Q: What does PET-OMAD-S (machine-learned potential) give for Va$_{S}$ (q = 0) (site 6 of 10) in NbS$_{10}$W$_4$ in Cm (supercell size: 30 atoms, reference: pure elements) (remark: doubtful: it includes the strain energy of another functional's geometry)?
A: The defect formation energy is 3.47 eV.

Q: What does r²SCAN give for CaN$_8$Sr$_3$Zr$_4$ in C2/m?
A: The average nearest-neighbor distance around Ca (CN = 6) is 2.569 angstrom and the average nearest-neighbor distance around Sr (CN = 6) is 2.489 angstrom.